First-principles data

Compound, Theory, Remark, Energy of the substitutional Mn above the most stable state of Mn there [eV], Energy of the pair of substitutional Mn and a vacancy on Ru sites above the most stable state of Mn there [eV], Energy of the Mn interstitial or interstitialcy above the most stable state of Mn there [eV]
Mn diffusion along the Σ7 (21-30)[0001] symmetric tilt grain boundary in hcp Ru, GGA-PBEsol, the same calculation in r2SCAN missed its lab check, 0.00, 0.92, 0.35